Calculated properties

Within r2SCAN+rVV10, tetragonal (P42/nmc) ZrO2 with Sc on 6.25% of the cation sites and compensating vacancies on 1.56% of the O sites (clamped to the polar phase's (001) plane at 0% biaxial strain, in its own lowest orientation, one quasi-random Zr30Sc2O63 cell) (remark: this method missed its lab check) is found to have a tr(ε^S)/3 (static, relative) of 48.9, an ε⊥ at constant strain (4-fold axis in-plane) of 63.0, a lowest principal low-frequency permittivity at constant strain, electronic plus ionic of 19.0, an intermediate principal component of the static permittivity tensor (clamped) of 59.4 and a highest principal static k value at fixed strain of 68.2.